First-principles data

* trigonal SrVSbO6 (P312): DFT (r2SCAN) density 4.80 g/cm³, atomization energy per atom 5.26 eV/atom
* tetragonal CaZnTi2O6 (P4_2/nmc): r2SCAN with independent particles and HSE06's gap, where absorption reaches 1 per μm (remark: 0.31 eV above the gap) optical absorption edge taken at α = 1 μm⁻¹ 3.77 eV
* zinc-blende Ge0.5Si0.5: PBEsol, at 300 K with vibrations PBEsol volume at 300 K including vibrational effects 21.39 Å^3/atom
* AgAuO3 (Cc): r2SCAN+rVV10 density 9.28 g/cm³, ΔE vs. competing phases 59 meV per atom, atomization energy per atom 3.25 eV/atom
* MgCu2-type SrAl2 (Fd-3m): r2SCAN, for the best-conducting or the mean polarisation energy of the first plasmon for the polarisation of highest conductivity or averaged over polarisations 12.53 eV
* pyrochlore Mn2In2O7: r2SCAN+U minimum VB1–VB2 splitting over states near the VBM 0.00 eV, lowest hole effective mass in any crystal direction 4.28 mₑ, largest principal effective mass of holes 4.28 mₑ, VB1–VB2 splitting at the VBM 0.00 eV, magnitude of the exchange splitting of the conduction band edge 0.37 eV, abs(Ev↑ − Ev↓) 0.00 eV
* monoclinic Sn3Se2Br2 (P2_1/m): DFT (r2SCAN) density 5.14 g/cm³, ΔE vs. competing phases 24 meV per atom, atomization energy per atom 3.09 eV/atom
* hexagonal NaI (sodium iodide) (P6_3/mmc): r2SCAN+rVV10 density 3.81 g/cm³, ΔE vs. competing phases 7 meV per atom, atomization energy per atom 2.75 eV/atom; vs lab value: NaI (Fm-3m): density = 3.67 g/cm³ (undoped), cohesive energy = 120.8 kcal/mol (298 K)
* tetragonal TaNbSn (I4/mmm): DFT (r2SCAN) calculated VBM–CBM gap 0.00 eV
* rhombohedral Ge2TeI2 (R-3m): HSE06+D3 ΔE vs. competing phases 27 meV per atom
* CsCl-type VTc: DFT (r2SCAN) formation energy from the elements -0.45 eV/atom
* rhombohedral ordered KTa0.5Nb0.5O3 (R3m): hybrid DFT (HSE06) calculated Eg^dir 3.74 eV, density 5.81 g/cm³
* KVWO6 (Cc): DFT (r2SCAN) net magnetic moment μ 0.00 μ_B/atom
* monoclinic LiAuI4 (P2_1/c): r2SCAN+rVV10 largest principal effective mass of holes 5.31 mₑ, VB1–VB2 splitting at the VBM 0.14 eV, smallest vertical gap to the next band up among states near the conduction band edge 0.58 eV, minimum VB1–VB2 splitting over states near the VBM 0.00 eV, smallest principal electron effective mass in the layer plane 0.58 mₑ, conduction-band effective mass ratio in the layer plane (heaviest to lightest direction) 5.1
* tetragonal Y2CdGe2 (P4/mbm): DFT (r2SCAN) mean atomic volume 22.4 Å^3/atom
* monoclinic PbGeS3 (P2_1/c): DFT (r2SCAN) calculated VBM–CBM gap 2.35 eV; vs lab value: band gap = 2.57 eV (monoclinic)